DFT results

crystal; space group; method; magnetization M [μ_B/atom]
orthorhombic TcUCd2O8; Cmmm; DFT (r2SCAN); 0.0
tetragonal Ca2Sr2Ba; P4/mbm; DFT (r2SCAN); 0.1
monoclinic PuAc2K3O6; C2/m; DFT (r2SCAN); 0.0
triclinic Fe2CoTlCl8; P-1; r²SCAN+U+rVV10; 0.5
BaLaMnSe4; Cmcm; r²SCAN+rVV10; 0.6
monoclinic Cu3Cs4F10; C2; DFT (r2SCAN); 0.2
monoclinic C28H18Br4CoF2N2O2; C2; r²SCAN+rVV10; 0.1
Cs2HgUCl6; P21/m; r²SCAN+rVV10; 0.2
cubic Ni21Ti2B6; Fm-3m; DFT (r2SCAN); 0.0
RbCuPa2S5; I4/mcm; DFT (r2SCAN); 0.2
tetragonal Cu2YTlF8; I422; DFT (r2SCAN); 0.0
rhombohedral U3LaCs4Se8; R-3m; r²SCAN+rVV10; 0.6
CuPdSnS4; Imma; DFT (r2SCAN); 0.0
monoclinic AlGaV3; C2/m; DFT (r2SCAN); 0.0
Zr3Ti2Al4; C2/m; DFT (r2SCAN); 0.0
orthorhombic Mn5SrAs3; Cmcm; DFT (r2SCAN); 0.0
orthorhombic Cu2OSe; Cmcm; DFT (r2SCAN); 0.0
KFeSe2; C2/c; r²SCAN+rVV10; 0.0
Cu2Co3O8; P-1; r²SCAN+U; 0.0
monoclinic Ti2CrTe4; C2/m; DFT (r2SCAN); 0.9
tetragonal Pd3RhTi4; P4/mmm; DFT (r2SCAN); 0.0
MnRh3As4; Pm; DFT (r2SCAN); 0.0
orthorhombic Pt3NaO6; Cmmm; DFT (r2SCAN); 0.1
monoclinic URbF5; P2_1/c; r²SCAN+U; 0.3
Ra2TiTaO6; I4/mmm; r²SCAN+U; 0.0
YbFeNiGe2; I-4m2; DFT (r2SCAN); 0.0
VNi6Si; P4/mmm; DFT (r2SCAN); 0.1
orthorhombic InCoAs; Pmn2_1; DFT (r2SCAN); 0.0
Mn2Pd2PtCu2; C2/m; DFT (r2SCAN); 0.0
monoclinic MnCdBr4; P2/m; r²SCAN+U+rVV10; 0.0
Cr2CoNi6; Fmmm; DFT (r2SCAN); 0.5
cubic Co4Ni3YO12; Im-3; r²SCAN+U; 0.1